Calculated properties

Compound; Space group; Case; Method; Result
CsZnCl3; Pm-3m; -; HSE06@PBE; theoretical electronic band gap 2.72 eV
TaTiC2; P4/mmm, tetragonal; 1 + 1 superlattice; PBE; volume 10.7 Å3/atom